First-principles data

protolytic cleavage of a ligand from RuCl4 by CH3CH(CH3)OH yielding Ru(CH3CH(CH3)O)Cl3 and HCl in the gas phase
functional: PBE0-D3(BJ)//ωB97X-D3(BJ)
remark: the same calculation in ωB97M-V missed its lab check on transition metals' reaction enthalpies; a ground state's spin is unsure
ΔrH(298 K): 13.2 kJ mol⁻¹

metathesis reaction AlF3 + Ga(CH3)3 → Al(CH3)F2 + Ga(CH3)2F in the gas phase
functional: ωB97M-V//ωB97X-D3(BJ)
remark: not checked against measurements
ΔrH(298 K): 30.1 kJ mol⁻¹
ΔrG(100 °C, 1 bar): 22.6 kJ mol⁻¹
ΔrG(200 °C, 1 bar): 20.6 kJ mol⁻¹
ΔrG(300 °C, 1 bar): 18.6 kJ mol⁻¹
ΔrG(400 °C, 1 bar): 16.5 kJ mol⁻¹